Calculated properties

Task: estimate the r2SCAN result for Au2BaO2 (I41/amd).
Answer: mean electronic dielectric constant ε∞ 5.897 and direction-averaged n(0) 2.428

Q: What does r2SCAN give for ordered SrSi0.5Ge0.5O3 (P21)?
A: The mean electronic dielectric constant ε∞ is 2.882 and the direction-averaged n(0) is 1.698.

Task: estimate the r2SCAN result for Ag2AsBiSc4Se4 (C222).
Answer: mean electronic dielectric constant ε∞ 7.275 and direction-averaged n(0) 2.697

Q: What does r2SCAN+D3(BJ)-ATM give for SiO2 (silica) (Ibam)?
A: The mean electronic dielectric constant ε∞ is 2.372 and the direction-averaged n(0) is 1.540.
As measured, SiO2 (amorphous) has a refractive index of 1.458 (visible). As measured, SiO2 (phase not stated) has an electronic permittivity of 2.3 (from n squared).

Q: What does PBEsol give for K2Se (potassium selenide) (Fdd2)?
A: The mean electronic dielectric constant ε∞ is 3.654, the direction-averaged n(0) is 1.912 and the softest optical mode frequency at q = 0 (negative if unstable) is 21.44 cm^-1.

Task: estimate the HLE16 result for Al2Ba2O5 (I-42m).
Answer: mean electronic dielectric constant ε∞ 3.213, direction-averaged n(0) 1.793 and refractive index difference ne − no 0.002

Task: estimate the r2SCAN+D3(BJ)-ATM result for CuAu-ordered copper aluminum disulfide.
Answer: mean electronic dielectric constant ε∞ 5.945 and direction-averaged n(0) 2.438
Measurements on CuAlS2 (chalcopyrite, I-42d) find a refractive index of 2.4.

Task: estimate the PBEsol result for ordered SrLuCuSe1.5S1.5 (Cm) (ε_[010] = -1.5%, uniaxial) (remark: doubtful).
Answer: mean electronic dielectric constant ε∞ 7.540 and direction-averaged n(0) 2.746

Task: estimate the PBEsol result for ordered Mg0.5Zn0.5SiSb0.5P1.5 (P1) (remark: doubtful).
Answer: mean electronic dielectric constant ε∞ 11.62 and direction-averaged n(0) 3.409

Q: What does PBEsol give for Li2Pb2Se3 (C2/m) (remark: doubtful)?
A: The mean electronic dielectric constant ε∞ is 10.53 and the direction-averaged n(0) is 3.245.

Task: estimate the PBEsol result for AsCl4Rb (C2).
Answer: mean electronic dielectric constant ε∞ 3.021 and direction-averaged n(0) 1.738

Task: estimate the PBEsol result for ordered Mg0.25Cd0.5Zn0.25Te (R3m) (remark: doubtful).
Answer: mean electronic dielectric constant ε∞ 8.102 and direction-averaged n(0) 2.846

Q: What does r2SCAN give for Pb4SSe4Sr (Immm)?
A: The mean electronic dielectric constant ε∞ is 12.32 and the direction-averaged n(0) is 3.510.

Task: estimate the AK13 result for I4MgRb2 (I4/mmm).
Answer: mean electronic dielectric constant ε∞ 2.750, direction-averaged n(0) 1.658 and refractive index difference ne − no -0.017

Q: What does PBEsol give for Ba2OsH6 (Fm-3m)?
A: The mean electronic dielectric constant ε∞ is 4.628, the direction-averaged n(0) is 2.151 and the refractive index difference ne − no is 0.000.

Q: What does r2SCAN give for I6K2LiSc (I4/m)?
A: The mean electronic dielectric constant ε∞ is 3.863, the direction-averaged n(0) is 1.965 and the refractive index difference ne − no is -0.027.